Simulation summary

| crystal | symmetry | functional | result |
|---|---|---|---|
| Y2ZnSi3 | Imm2 | DFT (r2SCAN) | shear modulus μ 65.3 GPa; Young's modulus of elasticity 159 GPa |
| TaB | Cmcm | DFT (r2SCAN) | shear modulus μ 228 GPa; Young's modulus of elasticity 547 GPa |
| PtTe | R-3m | r2SCAN+D4 | shear modulus μ 28 GPa; Young's modulus of elasticity 74 GPa |
| Li2CN2 | I4/mmm | r2SCAN+rVV10 | shear modulus μ 14 GPa; Young's modulus of elasticity 39 GPa |
| trigonal BaCa2Br6 (barium calcium bromide) | No. 162 | DFT (r2SCAN) | shear modulus μ 8 GPa; Young's modulus of elasticity 21 GPa |
| A-site-ordered perovskite AgCu3V4O12 | - | DFT (r2SCAN) | shear modulus μ 115 GPa; Young's modulus of elasticity 298 GPa |
| hexagonal W2Mn3Si (tungsten manganese silicide) | No. 194 | DFT (r2SCAN) | shear modulus μ 158 GPa; Young's modulus of elasticity 391 GPa |
| KV3Se3 | P21/m | DFT (r2SCAN) | shear modulus μ 15 GPa; Young's modulus of elasticity 39 GPa |
| Lu2V2O7 | P-1 | r2SCAN+U | shear modulus μ 44 GPa; Young's modulus of elasticity 118 GPa |
| AgSnF6 | P-1 | DFT (r2SCAN) | shear modulus μ 14 GPa; Young's modulus of elasticity 35 GPa |
| trigonal Th2AsON | No. 156 | DFT (r2SCAN) | shear modulus μ 74 GPa; Young's modulus of elasticity 188 GPa |
| orthorhombic Sc3Co2Ge3 (scandium cobalt germanide) | No. 63 | DFT (r2SCAN) | shear modulus μ 73 GPa; Young's modulus of elasticity 181 GPa |
| tetragonal CeCo4B4 (cerium cobalt boride) | No. 137 | DFT (r2SCAN) | shear modulus μ 106 GPa; Young's modulus of elasticity 276 GPa |
| ZrCr2 | Cmcm | DFT (r2SCAN) | shear modulus μ 47 GPa; Young's modulus of elasticity 118 GPa |
| monoclinic LaCoO3 (lanthanum cobalt oxide) | No. 15 | r2SCAN+U | shear modulus μ 59 GPa |
| hexagonal Ti4GaC3 (titanium gallium carbide) | No. 194 | DFT (r2SCAN) | shear modulus μ 149 GPa; Young's modulus of elasticity 353 GPa |